{"compound": "In2B2N3As", "space_group": "Cm", "system": "at 2.5 GPa", "method": "GGA-PBE", "longest distance from As to its first shell of neighbours [Å]": 2.140, "change in volume [%]": -2.075}